Calculated properties

compound, case, functional, remark, "I_IR per cell (in-plane, x + y) [km/mol]"
α-cristobalite SiO₂(101) slab bearing 4.9 NH₂ per square nanometer of surface, "band of the Si-N stretch of NH2 bonded to Si (mixed with the motion of the slab's own bonds; 7 modes per cell), cell covering 1.6 square nanometres", DFT-PBEsol, "not checked against measurements; one of several forms of this termination; rough, from few k-points", 150
"Si(100)-(2×1), with one H on each dimer atom", "band of the skeletal bend at N bonded to two C and Hf (mixed with the skeletal bend at Hf bonded to three N and Si; the higher in wavenumber of 2 such; 2 modes per cell) at the reacting site after the step Si-H* + Hf(NEtMe)4 → Si-Hf(NEtMe)3* + HNEtMe, 1.2 nm² cell", DFT-PBEsol, "not checked against measurements; the product may have lower forms; rough, from few k-points", 20